r2SCAN+rVV10 predicts that silver gold selenide (AgAuSe) (#4) has a G of 15.2 GPa, a Young's modulus E of 40.3 GPa, a Poisson's ratio of 0.32, a density ρ of 9.39 g/cm3, a bulk modulus of 32.5 GPa and an elastic anisotropy (universal index) of 2.8.